Simulation summary

When Ni in place of one Si atom 5.1 Å below the Si-terminated PtSi(011) surface (axes b < a < c) is calculated with r2SCAN+rVV10 on rescaled rev-vdW-DF2 geometries (remark: the same calculation in rev-vdW-DF2 missed its lab check on pure metals), the substitution energy relative to bulk Si and ferromagnetic bulk Ni is 1.01 eV.

We ran r2SCAN with semicore states on an O atom (bonded to 1 In, 1 Ga and 1 Zn at 1.81 to 2.09 Å) in InGaZnO₄ quenched into the amorphous state at 3 K ps⁻¹ (melt-quench model no. 5, without defects) (remark: such values missed their lab check; a learned potential made the glass) and found that its ¹⁷O C_Q is 5.04 MHz.

When the gas-phase reaction ZnH(SMe) → ZnH + SMe is calculated with a collision-limit estimate on CCSD(T)//PBE0-D3(BJ) (remark: not checked against measurements), the log10 k∞ (s⁻¹), upper bound, 200 °C is -20.1, the log10 k∞ (s⁻¹), upper bound, 300 °C is -13.6 and the log10 k∞ (s⁻¹), upper bound, 400 °C is -9.1.

When a Zn atom (bonded to 4 O; 3.02 Å from the defect) at interstitial H (charge -1; as a hydroxyl; nearest metals Zn at 2.5 Å, Zn at 2.6 Å, In at 2.7 Å, Ga at 3.0 Å and Zn at 3.0 Å) in amorphous phase of In-Ga-Zn-O with 1:3:6 cation stoichiometry is calculated with HSE06 on r2SCAN geometries (remark: such values missed their lab check; a learned potential made the glass; it may ionize in a larger cell; metals trap two of the electrons, and in HSE06 such forms are almost never as stable as charge +1; includes a lasting rearrangement of the glass; the sign means little, as η is near 1), the C_Q (e²qQ/h) of ⁶⁷Zn is 20.1 MHz.

We ran LAK ΔSCF on r2SCAN geometries on a metal with a share of the trapped electrons at an O vacancy holding one H (charge -1; with two electrons trapped on metals) in gallium zinc oxide (amorphous, 1 Ga per 2 Zn) (remark: not checked against measurements; a learned potential made the glass; without the cell's charged background, about 0.2 eV higher per unit of positive charge; some sites include a lasting rearrangement of the glass; most sites are probably less stable than at charge +1) and found that its Ga 2p XPS binding-energy shift from the element's average in the defect-free film (mean over 4 Ga-occupied sites) is -0.53 eV, its minimum Ga 2p core-level binding-energy shift over 4 Ga sites (relative to the Ga mean in the defect-free film) is -0.73 eV and its ΔBE(Ga 2p) relative to the Ga mean in the defect-free film (max of 4 Ga sites) is -0.20 eV.

We ran r2SCAN ΔSCF on r2SCAN+rVV10 geometries on a C atom (in C5H9N2, which has no bond to the surface; bonded to 3 H and N; one of 2 alike) of reacted 1,3-dimethylimidazol-2-ylidene (turned into C5H9N2 (with H from the slab, with no bond to the surface)) on H/Ru(0001) (1 ML, fcc hollow) (surface concentration Γ = 0.99 nm⁻²) (remark: not checked against measurements; other products may be lower; the hole is probably overscreened in this small cell; a charge-transfer final state, so the main line may lie higher) and found that its core-level C 1s binding-energy shift (relative to C bonded to 3 H and N in gaseous IMe, after adding the adsorbate-free surface's work function) is 0.69 eV and its final-state (screening) part of the C 1s shift (relative to C bonded to 3 H and N in gaseous IMe, after adding the adsorbate-free surface's work function) is -2.00 eV.

We ran r2SCAN on HSE06 geometries on a substitutional germanium impurity at the zirconium site in monoclinic zirconia (space group P2₁/c) (charge +1, spin 1/2, about C1 symmetry, nucleus: Zr with 7 O at 2.02 to 2.29 Å, 2.14 Å from the atom with the most spin) (remark: the isotropic part is numerically unsure by about 3 MHz; the isotropic part lacks core polarization; in a test radical the isotropic part was over 25% off the all-electron value) and found that its ⁹¹Zr Fermi contact term A_iso is 11.2 MHz.

When a Sn atom (bonded to 4 O) of gaseous tetramethoxotin (Sn(OMe)4) (in the isolated-molecule limit) is calculated with RPBE ΔSCF on r2SCAN+rVV10 geometries (remark: its calibration, in a metal, may not carry over), the Sn 3d5/2 XPS binding energy on the vacuum scale with single-line experimental calibration is 492.60 eV.

When Mo (space group Im-3m) (under a constant hydrostatic pressure of 4 GPa, in tension along [111], other stresses relaxed, stress and strain counted from the hydrostatic state) is calculated with RPBE, the true stress in tension at 1% strain is 2.61 GPa, the true stress in tension at 2.5% strain is 6.22 GPa, the true stress in tension at 5% strain is 11.4 GPa, the true stress in tension at 7.5% strain is 15.7 GPa, the true stress in tension at 10% strain is 19.4 GPa and the true stress in tension at 12.5% strain is 22.1 GPa.

When the dipolar dissociation (DD) channel e⁻ + InF(NH₂) → F⁻ + [In(NH₂)]⁺ + e⁻ (gas phase) is calculated with PBE0-D3(BJ)//ωB97X-D3(BJ) (remark: not checked against measurements), the thermochemical onset at 0 K is 7.70 eV.

When a substitutional platinum impurity at the indium site in bixbyite indium oxide (1 × 10²⁰ cm⁻³ defects in the +1 charge state on S₆ indium sites, excluding phonon scattering by free carriers) is calculated with r2SCAN + T-matrix and Boltzmann transport (remark: this method missed its lab check on dopants that give free carriers; the defect's scattering is probably a little low), the lattice thermal conductivity at 300 K with a boundary scattering length of 20 nm is 3.66 W/m-K, the lattice thermal conductivity at 300 K with a boundary scattering length of 100 nm is 6.07 W/m-K and the lattice thermal conductivity at 300 K with a boundary scattering length of 1000 nm is 10.1 W/m-K.

We ran DD-RSH-CAM on a substitutional magnesium impurity at the carbon site in 3C-silicon carbide and found that its (3+/4+) level relative to the valence band maximum is 0.89 eV, its (3+/4+) level's depth below the conduction band minimum is 1.55 eV, its (0/+) level relative to the valence band maximum is 1.98 eV and its donor ionization energy (0/+) is 0.46 eV.

When AlMe2F adsorbed on bare Cu(111) (not dissociated, surface concentration 1.14E14 cm-2) is calculated with vdW-DF2 (remark: the same calculation in r2SCAN+rVV10 missed its lab check; counts from the monomer, though the vapour can be largely dimers), the energy of adsorption, negative when adsorption is favorable is -0.45 eV.

When an O atom (of a hydroxyl; neighbours In at 2.21 Å (which has 6 O), In at 2.25 Å (6 O), In at 2.41 Å (7 O); H at 0.973 Å; 0.97 Å from the defect) at interstitial H (charge +1; as a hydroxyl; nearest metals In at 2.7 Å, In at 2.8 Å, In at 2.8 Å, Ga at 3.0 Å and In at 3.2 Å) in indium gallium oxide (amorphous, 3 In per 1 Ga) is calculated with r²SCAN (remark: such values missed their lab check; a learned potential made the glass; includes a lasting rearrangement of the glass), the ¹⁷O C_Q is -6.15 MHz and the asymmetry parameter η of the electric field gradient tensor is 0.16.

When an adlayer of atomic Ni on Ni-terminated δ-Ni2Si(100) (axes b < a < c) (1.05 nm² surface supercell) is calculated with rev-vdW-DF2 (remark: not checked against measurements; the surface itself rearranges; lies above a mixture of thinner and denser layers in rev-vdW-DF2), the adlayer formation energy per adsorbate at 19.1/nm², with bulk Ni as the reference state is 0.20 eV.

When the P21/c monoclinic phase of Hf₀.₅Zr₀.₅O₂ with Cd dopants at 6.25% of cation sites and charge-neutralizing O vacancies at 3.12% of sites (fully relaxed Hf₁₅Zr₁₅Cd₂O₆₂ supercell, one special quasi-random structure) is calculated with HSE06 on r2SCAN+rVV10 geometries (remark: not checked against measurements), the energy of the highest filled state with respect to the polar Pca2_1 phase's, with the anions as the alignment reference is -0.12 eV and the conduction-band offset relative to the polar Pca21 phase (anion-aligned) is 0.28 eV.

We ran PBE0-D3(BJ)//ωB97X-D3(BJ) on the gas-phase dissociative electron attachment e⁻ + SnCl(OH)2 → SnCl(OH)⁻ + OH (remark: not checked against measurements) and found that its thermochemical onset at 0 K is 0.67 eV.

We ran ωB97X-D3(BJ) on gaseous SnH2(CF3)⁻ (singlet, anion of: dihydrido(trifluoromethyl)tin) and found that its distance between the central Sn atom and a coordinating H atom is 1.781 Å, its internuclear separation R(Sn–C) is 2.285 Å, its C–Sn–H angle is 91 deg and its angle H-Sn-H is 93 deg.

When an In atom (neighbours O at 2.04, 2.07, 2.09 and 2.14 Å; nearest metal Zn at 3.29 Å; 2.37 Å from the defect) at an O vacancy (charge +1; the missing O was bonded to 2 In, 1 Ga and 1 Zn; nearest metals In at 2.1 Å, Zn at 2.2 Å, In at 2.4 Å, Ga at 3.0 Å and Zn at 3.1 Å) in amorphous phase of In-Ga-Zn-O with 1:3:2 cation stoichiometry is calculated with r²SCAN (remark: a learned potential made the glass; this form is never the stable one in HSE06), the s-like net spin within the atom's PAW radius is 0.005 electrons, the p-orbital spin population in the atom's PAW sphere is 0.004 electrons and the d component of the site-projected spin magnetisation (PAW sphere) is 0.002 electrons.

When the gas-phase reaction SnCl3(NMe2) → SnCl2(NMe2) + Cl is calculated with CCSD(T)//PBE0-D3(BJ), the bond dissociation enthalpy at 298 K is 324.5 kJ/mol.

When the first intermediate in the aqueous cleavage of the Hf-O bond of Hf(OH)3-OSi(OH)3 (a cluster model of a silicate of Hf) by HF2⁻ (3 further explicit waters, etchant at 1 mol/L, a path on which the metal first binds the new group; at this point: with the bond whole and a new group other than water on the metal) is calculated with ωB97M-V/SMD//B3LYP-D4, the WBI of the Hf–O bond to the leaving group is 0.75, the charge of the central Hf in Knizia's intrinsic atomic orbital scheme is 1.75 e, the IAO charge on the leaving O is -0.97 e and the Hf-F Wiberg bond order (new bond) is 0.62.

When the reaction O-H* + O-Hf(NMe2)3* → (O)2Hf(NMe2)2* + HNMe2 (later ligand exchange; following O-H* + Hf(NMe2)4 → O-Hf(NMe2)3* + HNMe2; the grafted Hf is bonded to one O and one OH of the surface) on amorphous Ta2O5 with 4.7 OH per nm² (1.27 nm² cell) is calculated with transition-state theory on ωB97M-V//r2SCAN+rVV10 (remark: r2SCAN+rVV10 missed its lab check on barriers; one patch of a glass that a learned potential made; the products lie above the transition state), the log10[k(100 °C)/s⁻¹], starting from the first state of the path is 2.2, the log10[k(200 °C)/s⁻¹], starting from the first state of the path is 4.4, the log10[k(300 °C)/s⁻¹], starting from the first state of the path is 5.9 and the log10[k(400 °C)/s⁻¹], starting from the first state of the path is 6.9.

When gaseous PdOBr (name: bromooxopalladium) is calculated with ωB97M-V//ωB97X-D3(BJ), the weight of Pd-centered 4d orbitals in the relaxed anion's excess-electron orbital is 51 %, the weight of O-centered 2p orbitals in the relaxed anion's excess-electron orbital is 21 %, the weight of Pd-centered 5s orbitals in the relaxed anion's excess-electron orbital is 12 %, the proportion of the added electron's orbital lying outside the occupied shells of the free atoms at the optimized anion geometry is 12 % and the √⟨r²⟩ of the excess-electron orbital at the anion's equilibrium structure is 1.5 Å.

We ran HSE06+rVV10 on r2SCAN+rVV10 geometries on Na adatom on free-standing graphene with a tetravacancy (one C and its three nearest neighbours removed) (remark: not checked against measurements; leaving the opening costs more) and found that its trans-sheet penetration energy barrier measured from the as-landed position is 0.80 eV.